{"compound": "trigonal VTa₄HfC₆", "space_group": "P3̄m1", "method": "PBEsol", "volume [Å³ per atom]": 10.8}